Calculated properties

LDA gives Sc₂In₂S (R3̄m) an electronic DOS in a window of about ±0.2 eV centered on the Fermi energy of 0.665 states/eV per atom. DD-RSH-CAM predicts that Bi4Sb2Se3Te6 (P3m1) has a computed largest spacing between adjacent energy levels near the Fermi level of 0.512 eV and a computed electronic gap between occupied and empty levels of 0.512 eV.